Simulation summary

Crystal; Symmetry; System; Theory; Remark; Substitution energy [eV]
monoclinic Ga3AlSiO8; Cm; Cl atom occupying an O lattice site (ClO) (site 2 of 8), 1 of 16 replaced; r²SCAN; -; 6.18
tetragonal palladium tetrafluoride (PdF4); I4_1md; Ag atom occupying a Pd lattice site (AgPd), 1 of 8 replaced; SOGGA; doubtful: it includes the strain energy of another functional's geometry; 2.01
orthorhombic BaCaGe; Pnma; Mg atom occupying a Ca lattice site (MgCa), 1 of 8 replaced; PBEsol; -; 0.34
orthorhombic Sc3S4; Cmmm; Hf atom occupying a Sc lattice site (HfSc) (site 2 of 2), 1 of 12 replaced; PBEsol; -; 0.98
trigonal TaNb2MoCo8; P3m1; Ir atom occupying a Co lattice site (IrCo) (site 2 of 4), 1 of 24 replaced; r²SCAN; doubtful: it includes the strain energy of another functional's geometry; -0.52
monoclinic Sr2Zr3O8; C2/m; H atom occupying an O lattice site (HO) (site 1 of 3), 1 of 16 replaced; PBEsol; -; 5.66
W; Pm-3n; Si substituting for W (12-fold site), 1 in 32; HSE06; doubtful; 0.35
Rb2Cd5As4; Cmcm; In substituting for Cd (site 3 of 3), 1 in 20; r²SCAN+D3(BJ); -; 0.42